DFT-r2SCAN predicts that Y2Si3O3N4 melilite has a theoretical band gap E_g of 3.3 eV. DFT-r2SCAN gives CaTaVIr2 [I-4m2] an unscreened Drude plasma frequency ħω_p of 3.29 eV, an energy of the lowest plasmon mode of 13.75 eV, an α_s (opaque sample) of 49 %, a visible light transmittance of a 10 nm film of 30 %, a width of the hyperbolic region of 0.00 eV and a mean imaginary part of the interband dielectric function from 800 to 2500 nm of 32. DFT-r2SCAN predicts that ScZrPt6 [P4/mmm] has a theoretical SOC-corrected band gap of 0.00 eV. r2SCAN+U gives La4MgMo2O12 [P-1] a m*_h (2° off [1−1−1]) of 11 m0. DFT-r2SCAN predicts that BaCu6Te6S [P2] has a shear modulus G of 26.7 GPa, a tensile modulus of 68.8 GPa, a negative ratio of transverse to axial strain of 0.29, a mass per unit volume of 6.56 g/cm3, a B of 54.4 GPa and an elastic anisotropy (universal index) of 0.17. DFT-r2SCAN predicts that Pt2RhSn [P4/mmm] has a mean atoms-in-molecules (AIM) charge on Pt of -0.50 e, a mean atoms-in-molecules (AIM) charge on Rh of -0.14 e and a mean atoms-in-molecules (AIM) charge on Sn of 1.14 e. DFT-r2SCAN predicts that KBeAs [P-6m2] has a heat of formation of -0.5 eV/atom. DFT-r2SCAN gives CaMgSiO4 [Pnma] (remark: elastically unstable) a 44 component of the elastic stiffness tensor in Voigt notation of -9.4 GPa, a 55 component of the elastic stiffness tensor in Voigt notation of 77.8 GPa and a 66 component of the elastic stiffness tensor in Voigt notation of 51.3 GPa. r2SCAN+rVV10 shifted to the HSE06 gap gives C13H20O5 [P21] a n_b(589 nm) of 1.58, a refractive index at 45° from [001] at a wavelength of 589 nm of 1.59 and a refractive index n at 38° from [100] (λ = 589 nm) of 1.63. r2SCAN+rVV10 gives AgTa2S4 [P3m1] a plasma energy of 2.55 eV, a √⟨v_F²⟩ of 3.68 ×10⁵ m/s, an interconnect figure of merit ρλ of 28.2 ×10⁻¹⁶ Ω m², a minimum plasma frequency of 0.61 eV, a largest principal value of ω_p of 3.10 eV and a figure of merit ρλ along the optimal transport axis of 19.2 ×10⁻¹⁶ Ω m². r2SCAN+rVV10 predicts that Rb2AgCl3 [Pnma] has a density-of-states mass of conduction electrons of 0.45 m0, a N_C (300 K) of 7.5e+18 per cm³, a gap to the next-higher conduction band of 0.33 eV, a valence-band hole effective mass of 6.8 m0, a hole density-of-states effective mass of 10 m0 and a N_V (300 K) of 8.2e+20 per cm³. DFT-r2SCAN predicts that Ti3NiO [Cmcm] has a DOS(E_F) of 0.72 per eV per atom.